Computed values

PdPtGeSi (Pm), SL with (m, n) = (1, 1) by SCAN → electronic DOS in a window of about ±0.4 eV centered on the Fermi energy 0.258 states/eV per atom
NiPdAgSn (P4/nmm), SL with (m, n) = (1, 1) by DFT-r2SCAN (remark: doubtful: it includes the strain energy of another functional's geometry) → formation energy per atom -0.17 eV per atom